Calculated properties

Compound & Space group & System & Theory & Calculated band gap [eV] \\
\hline
strontium zinc fluoride SrZnF$_{4}$ & Cmc2$_{1}$ & on the lattice of BaZnF4 & HSE06@PBE & 6.8 \\